{"compound": "MnSc6As2", "system": "film, in (10-10) orientation,, ca. 12 Å thick, in the ordered crystal's own setting", "method": "r²SCAN", "WF [eV]": 3.0}
{"compound": "Al5Ir4Ti", "space_group": "P4/mmm, no. 123", "system": "(110) face, film 4.2 angstroms in thickness", "method": "HSE06", "WF [eV]": 4.8}